| formula | space group | case | functional | remark | result | experiment |
|---|---|---|---|---|---|---|
| Pt2KS3 | R-3m, rhombohedral | H interstitial (H_i), at the chemical potential limit most favorable to the defect | r²SCAN with HSE06 band edges | - | formation energy with Fermi level in mid gap 1.39 eV | - |
| AuAg3Ca2 | Cm, monoclinic | (010) surface plane, AuAg3Ca2 termination above AuAg3Ca2 | r²SCAN | - | outer atoms move out from slab middle (Ca) -0.25 Å; outer atoms move out from slab middle (Ag) 0.06 Å; outer atoms move out from slab middle (Au) -0.11 Å | - |
| TiBa2Si2O8 | P4bm, tetragonal | - | r²SCAN | - | energy above hull 0.0 meV/atom; cohesive energy 6.43 eV/atom; density 4.41 g/cm³ | density = 4.45 g/cm³ (fresnoite, single crystal) |
| ordered Hf0.5Ti0.5O2 | P2/c, monoclinic | Nb substitutional on Hf (Nb_Hf) | r²SCAN with HSE06 band edges | further charges may be stable | zero phonon line (hole capture at charge 0) 3.38 eV; relaxation energy (hole capture at charge 0) 0.76 eV; mean phonon energy (hole capture at charge 0) 77 meV; lower bound on the Huang Rhys factor (hole capture at charge 0) 9.9; classical barrier to nonradiative capture (hole capture at charge 0) 2.27 eV; emission peak if radiative (hole capture at charge 0) 2.62 eV | - |
| CuAl3As2Se2 | P-4m2 | Fe on Cu's site, in the growth that favours it most | r²SCAN with HSE06 band edges | - | formation energy with Fermi level in mid gap 0.67 eV | - |
| hafnon (hafnium(IV) silicate) | - | vacancy–vacancy complex (V_O–V_Si) | HSE | v_O–v_Si can rearrange into a lower defect | transition level above valence band (-2/-3) 6.13 eV; transition level below conduction band (-2/-3) 1.11 eV | - |
| pseudowollastonite (CaSiO3) | C2/c | (010) surface, ending in Ca4Si2O10 over 2 Si, from the bulk band edges | r²SCAN | - | ionization potential 6.79 eV | - |
| marcasite-type FeP2 | Pnnm | (110) surface, ending in P over P and 2 Fe | r²SCAN | - | outer atoms move out from slab middle (P) -0.50 Å | - |
| Ho2Si4CN6 | P2_1/c, monoclinic | Al substitutional on Si (Al_Si), Wyck. 4e, frac. coords [0.18, 0.23, 0.66] | r²SCAN with HSE06 band edges | further charges may be stable; 4f levels left out | transition level above valence band (0/-1) 0.55 eV; transition level below conduction band (0/-1) 3.87 eV | - |
| Zn6Ba3Si4TeO20 | C2/m, monoclinic | (010) surface plane, Si2O4 termination above Zn2O2, from the bulk band edges | r²SCAN | - | ionization potential 6.86 eV | - |
| CsCl-type RhHf | - | dilute Mn solute | r²SCAN | it replaces Hf | heat of solution at saturation 0.10 eV; change of volume -4.6 Å³ per solute atom; solute moment 4.2 μB | - |
| Cd2SiAs4 | Pnma, orthorhombic | Se substitutional on As (Se_As), 4c site at fractional coordinates (0.1, 0.25, 0.96), growth optimized for forming this defect | r²SCAN with HSE06 band edges | further charges may be stable | formation energy with Fermi level at valence band top (charge +1) 0.57 eV; formation energy with Fermi level at valence band top (charge 0) 1.33 eV | - |
| Sn3SrS4 | Pm, monoclinic | H interstitial (H_i) | r²SCAN+rVV10 with HSE06 band edges | - | transition level above valence band (+1/-1) 0.53 eV; transition level below conduction band (+1/-1) 0.55 eV | - |
| ordered Cu3Ta0.5Nb0.5Se4 | F-43m, cubic | W substitutional on Ta (W_Ta) | r²SCAN with HSE06 band edges | further charges may be stable | unpaired electrons (charge +1) 0.00; unpaired electrons (charge 0) 1 | - |
| Ag2CdSnSeS3 | Cm | F on Se's site, in the growth that favours it most | r²SCAN+rVV10 with HSE06 band edges | - | formation energy with Fermi level at valence band top (charge +1) 0.51 eV; formation energy with Fermi level at valence band top (charge -1) 2.32 eV | - |
| NH4BPO4F | P213 | (210) surface, ending in half a plane of F over HB2O | r²SCAN | - | outer atoms move out from slab middle (F) -0.32 Å | - |